Ti3Nb2N5 (space group I4/mmm), (110) surface, 8.6 Å slab by GGA-PBEsol -> E_surf 1.39 J m⁻²
orthorhombic iron ditelluride, (001) surface, 5.8 Å slab by PET-MAD-S 1.6 (machine-learned potential) -> E_surf 1.06 J m⁻²
cotunnite-type lead(II) fluoride, (010) surface, 5.8 Å slab by MACE-MPA-0 (machine-learned potential) -> E_surf 0.33 J m⁻²
Ga2AlP2As (space group P3m1), (11-20) surface, 5.9 Å slab by SevenNet-0 (machine-learned potential) -> E_surf 0.70 J m⁻²
yttrium orthoaluminate (space group R-3c), (11-20) surface, 7.9 Å slab by GGA-PBEsol -> E_surf 1.43 J m⁻²
2H-CuInO2 (space group P63/mmc), (11-20) surface, 5.0 Å film by GGA-PBEsol -> E_surf 0.98 J m⁻²
rocksalt niobium monocarbide, (001) surface, 11.2 Å slab by PET-OMat-S (machine-learned potential) -> E_surf 1.11 J m⁻²; vs experiment: NbC (Fm-3m): mean surface energy 2.35 J/m²
Hf4PtCd (space group C2/m), (100) surface, 17.3 Å film by GGA-PBEsol (remark: doubtful: it includes the strain energy of another functional's geometry) -> E_surf 2.69 J m⁻²